{"formula": "gas-phase reaction of CrO2Cl2 with CH3CH(CH3)OH giving CrO2(CH3CH(CH3)O)Cl and HCl", "xc": "ωB97X-D3(BJ)", "Cr-O distance (new bond in the first product) [Å]": 1.71, "Cr-O Mayer bond order (new bond in the first product)": 1.05, "Hirshfeld charge on the Cr in the first product [e]": 0.73, "H-Cl distance (new bond in the second product) [Å]": 1.28, "H-Cl Mayer bond order (new bond in the second product)": 0.99}